DFT results

4H-SiC (P63mc), missing Si atom neighboring a F interstitial (v_Si–F_i), at the h site of the Si sublattice in 4H, -1 charge state, total spin 1, near-Cs symmetry
functional: hybrid DFT (HSE06)
combined contribution of all carbon atoms to the net spin magnetisation: 1.84 electrons
combined contribution of all fluorine atoms to the net spin magnetisation: 0.08 electrons
combined contribution of all silicon atoms to the net spin magnetisation: 0.08 electrons